First-principles data

- Si: silicon with 1 B and 2 Zn added, and 1 Si removed, in charge state +1, structure f7c125: DFT (r2SCAN) energy change from the start -0.51 eV